Computed values

At the r2SCAN level, cubic ZnNiCoHf (space group F-43m, No. 216) shows an occupation n_5d per Hf atom of 3.5, a centroid of the occupied Hf 5d PDOS (E_F = 0) of -2.69 eV, an occupation n_3d per Co atom of 7.9, a centroid of the occupied Co 3d PDOS (E_F = 0) of -2.17 eV, an occupation n_3d per Ni atom of 8.8 and a centroid of the occupied Ni 3d PDOS (E_F = 0) of -2.27 eV.
At the r2SCAN level, trigonal NiFe2 (space group P-3m1, No. 164) shows a spectral extent of optical hyperbolicity of 0.00 eV and an average interband ε₂ between 800 and 2500 nm of 20.
At the r2SCAN level, tetragonal Rh2Mg4Sr (space group P4_2/mnm, No. 136) shows a N(E_F) of 0.38 per eV per atom.
At the r2SCAN level, monoclinic Al3Cu7Ca2 (space group P2/m, No. 10) shows an average Bader volume per Ca atom of 13.2 Å³, an average Bader volume per Cu atom of 17.8 Å³ and an average Bader volume per Al atom of 12.5 Å³.
According to r2SCAN, orthorhombic InSc2Si (space group Amm2, No. 38) has a bare conduction-electron plasma energy E_p of 3.55 eV, a minimum Drude plasma frequency over polarization directions of 2.38 eV, an energy of the lowest plasmon mode of 13.96 eV, a solar-weighted absorptance of an optically thick sample of 51 %, a daylight transmittance of a 10 nm film of 28 % and a spectral extent of optical hyperbolicity of 0.00 eV.
At the r²SCAN+rVV10 level, orthorhombic Y3SbS (space group Cmcm, No. 63) shows a 4d-projected local density of states at the Fermi level per eV per yttrium atom of 0.72, a 5s-projected local density of states at the Fermi level per eV per antimony atom of 0.016, a 5p-projected local density of states at the Fermi level per eV per antimony atom of 0.056 and a 3p-projected local density of states at the Fermi level per eV per sulfur atom of 0.044.
At the r2SCAN level, AgIrS2 (space group P21/m) shows an Ag-site V_zz of -22.6 ×10²¹ V/m² and a silver electric field gradient (EFG) asymmetry parameter of 0.02.
According to r2SCAN, monoclinic Sn3IrCa3 (space group C2/m, No. 12) has a shear modulus of 28.3 GPa, a Young's modulus of 72.4 GPa, a lateral contraction ratio ν of 0.28, a ρ_calc of 5.94 g/cc, a bulk modulus under hydrostatic loading of 54.7 GPa and an elastic anisotropy (universal index) of 0.25.
At the r2SCAN level, HfTiCu4 (space group Cmmm) shows a magnetization M of 0.0 μB per atom.
According to r²SCAN+rVV10, triclinic C8H11NO2S (space group P-1, No. 2) has a hole effective mass m_h* at 2° from [001] of 3.4 m_0, a hole effective mass m_h* at 19° to the [110] axis of 6.0 m_0 and a hole effective mass m_h* at 12° to the [1−10] axis of 14 m_0.
According to r2SCAN, tetragonal PtPd12Mn3 (space group P4/mmm, No. 123) (remark: metallic, and in good metals electrons carry most of the heat) has a B/G of 2.84, a P-wave velocity V_P of 4.71 km/s, a transverse sound velocity of 2.31 km/s, an average speed of sound of 2.59 km/s, a Debye temperature T_D of 314 K and a minimum lattice thermal conductivity of 0.86 W/m-K.
According to r²SCAN+rVV10, triclinic C20H14Co (space group P-1, No. 2) has an occupation n_3d per Co atom of 7.6, a Co 3d-band center vs. VBM (occupied states) of -2.59 eV, an occupation n_2p per C atom of 3.0, a C 2p-band center vs. VBM (occupied states) of -7.26 eV, an occupation n_1s per H atom of 0.6 and a H 1s-band center vs. VBM (occupied states) of -8.14 eV.